Simulation summary

Ag3Sn2GeTe6 (C2/m) by r2SCAN+rVV10 (remark: metallic, and in good metals electrons carry most of the heat) -> bulk over shear modulus 2.17, longitudinal sound speed 3.66 km/s, transverse sound speed 1.96 km/s, mean sound speed 2.19 km/s, Debye temperature 218 K, minimum lattice thermal conductivity 0.48 W/(m K)
Rb2LiLuBr6 (Fm-3m) by r2SCAN+rVV10 -> bulk over shear modulus 1.79, longitudinal sound speed 3.03 km/s, transverse sound speed 1.71 km/s, mean sound speed 1.91 km/s, Debye temperature 180 K, minimum lattice thermal conductivity 0.36 W/(m K)
TiNbCP (#187) by DFT (r2SCAN) (remark: metallic, and in good metals electrons carry most of the heat) -> bulk over shear modulus 1.45, longitudinal sound speed 8.47 km/s, transverse sound speed 5.08 km/s, mean sound speed 5.62 km/s, Debye temperature 711 K, minimum lattice thermal conductivity 1.9 W/(m K)
C12H30IN6NaO6 (#148) by r2SCAN+rVV10 -> bulk over shear modulus 2.23, longitudinal sound speed 3.90 km/s, transverse sound speed 2.07 km/s, mean sound speed 2.31 km/s, Debye temperature 335 K, minimum lattice thermal conductivity 1.1 W/(m K)
SrNi(SeO4)2 (#148) by r2SCAN+U -> bulk over shear modulus 1.71, longitudinal sound speed 4.80 km/s, transverse sound speed 2.75 km/s, mean sound speed 3.05 km/s, Debye temperature 390 K, minimum lattice thermal conductivity 1.1 W/(m K)
P2S7 (P-1) by r2SCAN+rVV10 -> bulk over shear modulus 1.46, longitudinal sound speed 3.35 km/s, transverse sound speed 2.00 km/s, mean sound speed 2.22 km/s, Debye temperature 229 K, minimum lattice thermal conductivity 0.49 W/(m K)
Zr4Cu3Ga (#25) by DFT (r2SCAN) (remark: metallic, and in good metals electrons carry most of the heat) -> bulk over shear modulus 3.26, longitudinal sound speed 4.90 km/s, transverse sound speed 2.28 km/s, mean sound speed 2.57 km/s, Debye temperature 293 K, minimum lattice thermal conductivity 0.77 W/(m K)
CrPd2Si3 (#26) by DFT (r2SCAN) (remark: metallic, and in good metals electrons carry most of the heat) -> bulk over shear modulus 2.06, longitudinal sound speed 6.43 km/s, transverse sound speed 3.49 km/s, mean sound speed 3.90 km/s, Debye temperature 485 K, minimum lattice thermal conductivity 1.3 W/(m K)
C24H18Cl4Mn2N12 (P-1) by r2SCAN+rVV10 -> bulk over shear modulus 3.17, longitudinal sound speed 3.49 km/s, transverse sound speed 1.64 km/s, mean sound speed 1.85 km/s, Debye temperature 244 K, minimum lattice thermal conductivity 0.74 W/(m K)
NbV2Mo3 (P4/mmm) by DFT (r2SCAN) (remark: metallic, and in good metals electrons carry most of the heat) -> bulk over shear modulus 3.64, longitudinal sound speed 5.98 km/s, transverse sound speed 2.68 km/s, mean sound speed 3.03 km/s, Debye temperature 365 K, minimum lattice thermal conductivity 1.0 W/(m K)
La2Ru3PtGe4 (#115) by DFT (r2SCAN) (remark: metallic, and in good metals electrons carry most of the heat) -> bulk over shear modulus 1.74, longitudinal sound speed 4.87 km/s, transverse sound speed 2.78 km/s, mean sound speed 3.09 km/s, Debye temperature 345 K, minimum lattice thermal conductivity 0.82 W/(m K)
CaY2ZrAs4 (P2/m) by DFT (r2SCAN) (remark: metallic, and in good metals electrons carry most of the heat) -> bulk over shear modulus 1.48, longitudinal sound speed 5.38 km/s, transverse sound speed 3.21 km/s, mean sound speed 3.55 km/s, Debye temperature 368 K, minimum lattice thermal conductivity 0.80 W/(m K)
YCu2Al2 (#139) by DFT (r2SCAN) (remark: metallic, and in good metals electrons carry most of the heat) -> bulk over shear modulus 2.07, longitudinal sound speed 5.68 km/s, transverse sound speed 3.08 km/s, mean sound speed 3.43 km/s, Debye temperature 397 K, minimum lattice thermal conductivity 0.99 W/(m K)
Zr4BiSb (#107) by DFT (r2SCAN) (remark: metallic, and in good metals electrons carry most of the heat) -> bulk over shear modulus 4.15, longitudinal sound speed 4.16 km/s, transverse sound speed 1.78 km/s, mean sound speed 2.01 km/s, Debye temperature 209 K, minimum lattice thermal conductivity 0.53 W/(m K)
CaLaNi2 (Amm2) by DFT (r2SCAN) (remark: metallic, and in good metals electrons carry most of the heat) -> bulk over shear modulus 2.30, longitudinal sound speed 3.58 km/s, transverse sound speed 1.88 km/s, mean sound speed 2.10 km/s, Debye temperature 222 K, minimum lattice thermal conductivity 0.52 W/(m K)
Zr3Rh2PdIn2Al (#38) by DFT (r2SCAN) (remark: metallic, and in good metals electrons carry most of the heat) -> bulk over shear modulus 2.57, longitudinal sound speed 4.99 km/s, transverse sound speed 2.52 km/s, mean sound speed 2.83 km/s, Debye temperature 318 K, minimum lattice thermal conductivity 0.80 W/(m K)
Nd3AgSiS7 (P63) by DFT (r2SCAN) -> bulk over shear modulus 1.96, longitudinal sound speed 4.93 km/s, transverse sound speed 2.72 km/s, mean sound speed 3.03 km/s, Debye temperature 321 K, minimum lattice thermal conductivity 0.73 W/(m K)
YTaCo4B4 (#123) by DFT (r2SCAN) (remark: metallic, and in good metals electrons carry most of the heat) -> bulk over shear modulus 1.37, longitudinal sound speed 6.80 km/s, transverse sound speed 4.13 km/s, mean sound speed 4.57 km/s, Debye temperature 620 K, minimum lattice thermal conductivity 1.7 W/(m K)
Sr2CaS3 (#71) by r2SCAN+rVV10 -> bulk over shear modulus 1.49, longitudinal sound speed 5.67 km/s, transverse sound speed 3.38 km/s, mean sound speed 3.74 km/s, Debye temperature 377 K, minimum lattice thermal conductivity 0.79 W/(m K)
NaBa2Cu3O6 (Fmmm) by DFT (r2SCAN) -> bulk over shear modulus 2.44, longitudinal sound speed 4.72 km/s, transverse sound speed 2.43 km/s, mean sound speed 2.72 km/s, Debye temperature 333 K, minimum lattice thermal conductivity 0.90 W/(m K)
Hf2MoIr (#123) by DFT (r2SCAN) (remark: metallic, and in good metals electrons carry most of the heat) -> bulk over shear modulus 2.36, longitudinal sound speed 4.51 km/s, transverse sound speed 2.34 km/s, mean sound speed 2.62 km/s, Debye temperature 301 K, minimum lattice thermal conductivity 0.76 W/(m K)
FeCoRhPt (I-4m2) by DFT (r2SCAN) (remark: metallic, and in good metals electrons carry most of the heat) -> bulk over shear modulus 2.31, longitudinal sound speed 5.07 km/s, transverse sound speed 2.66 km/s, mean sound speed 2.97 km/s, Debye temperature 373 K, minimum lattice thermal conductivity 1.0 W/(m K)
Y3Zr2NbN6 (#12) by DFT (r2SCAN) (remark: metallic, and in good metals electrons carry most of the heat) -> bulk over shear modulus 1.45, longitudinal sound speed 7.95 km/s, transverse sound speed 4.77 km/s, mean sound speed 5.28 km/s, Debye temperature 670 K, minimum lattice thermal conductivity 1.8 W/(m K)
Ba2SrWO6 (#14) by DFT (r2SCAN) -> bulk over shear modulus 2.97, longitudinal sound speed 4.93 km/s, transverse sound speed 2.38 km/s, mean sound speed 2.67 km/s, Debye temperature 317 K, minimum lattice thermal conductivity 0.85 W/(m K)